DFT results

We ran DFT (PBEsol) on MgO (space group Fm-3m) (+4.5% biaxial strain in the (111) plane, other dimensions held) and found that its static dielectric constant is 13.8. Experiment gives unstrained MgO (Fm-3m) a static permittivity of 9.65. We ran DFT (PBEsol) on ordered In0.5Al0.5N (space group P3m1) (+1% (0001) biaxial strain) (remark: doubtful) and found that its static dielectric constant is 11.1. We ran DFT (PBEsol) on cubic zinc monosulfide (+2% (001) biaxial strain) and found that its static dielectric constant is 9.2. In experiments on unstrained ZnS (cubic (-43m), F-43m), the static permittivity is 8.37. When ordered LiTa0.5Nb0.5S3 (space group R3) (+2% (0001) biaxial strain) is calculated with DFT (PBE) (remark: doubtful), the static dielectric constant is 77.1. We ran DFT (PBEsol) on barium triselenide (space group P-421m) (uniaxial strain ε = +1.5% along [100]) (remark: doubtful) and found that its static dielectric constant is 16.8. When w-boron nitride (+3% (0001) biaxial strain) is calculated with DFT-LDA, the static dielectric constant is 7.0. Experimentally, unstrained BN (cubic) has a static permittivity of 7.1 (polycrystal, 298 K, hot-pressed compact of crystallites, infrared reflectivity oscillator analysis). When gamma-Si3N4 (space group Fd-3m) (-0.5% biaxial strain in the (001) plane) is calculated with DFT (PBE), the static dielectric constant is 12.6. In experiments on unstrained Si3N4 (amorphous), the static permittivity is 7 (low-frequency). We ran DFT (PBE) on Li3AgCl3Br (space group I4mm) (+2% strain along the [110] axis, no transverse cell relaxation) and found that its static dielectric constant is 16.8. We ran DFT (PBEsol) on Be3ZnTe4 (space group R3m) and found that its static dielectric constant is 9.2. We ran DFT (PBEsol) on Cu3TeS3Cl (space group R3m) (+2% (0001) biaxial strain) (remark: doubtful) and found that its static dielectric constant is 13.8. We ran PBE+D3(BJ) on CsCl-type caesium bromide (space group Pm-3m) and found that its static dielectric constant is 7.7. Experiment gives it a static permittivity of 6.51 (298 K, at 1 MHz). When ordered Sn0.5Si0.5O2 (space group Cmmm) (-2% (001) biaxial strain) is calculated with DFT (PBEsol), the static dielectric constant is 13.0.